Calculated properties

Within N12, LaY₄GaSe₄ (space group Cm) (remark: doubtful: it includes the strain energy of another functional's geometry) is found to have an excess enthalpy over a mechanical mixture of I4/m La₅GaSe₄ and I4/m Y₅GaSe₄ of 13.22 meV/atom.